Calculated properties

r2SCAN meta-GGA gives Sn3Ge5Se8 (Cm) (remark: doubtful: it includes the strain energy of another functional's geometry) a formation energy per atom of -0.23 eV/atom.

optB88-vdW gives LaPtO4 (P-1) (remark: doubtful: it includes the strain energy of another functional's geometry) a formation energy per atom of -1.81 eV/atom.

SevenNet-0 (machine-learned potential) predicts that Nb5CN4 (R-3m) has a bulk modulus B0 of 261 GPa.

r2SCAN meta-GGA predicts that Li2RbCsBr4 (Imm2, orthorhombic) (+3.6% shear strain between [100] and [010]) has a mean nearest-neighbour distance of 2.780 Å, a shortest Li nearest-neighbour distance of 2.479 Å and a longest center-to-vertex distance in the Li coordination polyhedron of 2.612 Å.